Calculated properties

With PBE0, we obtain for monoclinic Li5O5Sb in C2/m a formation energy per atom of -1.94 eV/atom.
With DFT (r2SCAN), we obtain for hexagonal ordered Ga0.25Al0.75 in P6_3/mmc a formation energy per atom of 0.05 eV/atom.
Calculations on trigonal CaInTe2 in P-3m1 with vdW-DF-cx yield a formation energy per atom of -0.96 eV/atom.
Calculations on tetragonal Nd6O26Sr21 in I4/mmm with DFT (r2SCAN) yield a formation energy per atom of -2.86 eV/atom.
Calculations on La2SnO2S2 in R-3m with DFT (r2SCAN) yield a formation energy per atom of -2.56 eV/atom.
Calculations on Cs8TlPb6BiO12 in P1 with hybrid DFT (HSE06) yield a formation energy per atom of -1.17 eV/atom.
Calculations on orthorhombic F8PtV in Pmna with r2SCAN+U+rVV10 yield a formation energy per atom of -2.17 eV/atom.
Calculations on BiNiO3 in Pnma with r2SCAN+U yield a formation energy per atom of -1.22 eV/atom.